{"formula": "a-Nb2O5", "case": "reaction Nb-O + H2 → Nb-H + H-O of one molecule with one Nb-O bond, in the product state after cleavage of one typical Nb–O bond (length 2 Å, Nb–O–Nb angle 163°, Nb center bound to 6 O, departing O to 2 Nb)", "xc": "r2SCAN+rVV10", "remark": "a learned potential made the glass; other bonds change too; reducing the cations instead may be far more favourable; the attacked bond doesn't fully break", "Bader charge on the attacked Nb atom [e]": 2.75, "partial charge (Bader) on the leaving O [e]": -1.26, "Bader charge q of the attacking H from the incoming molecule [e]": -0.41, "Bader charge q(H) of the transferred atom [e]": 0.62}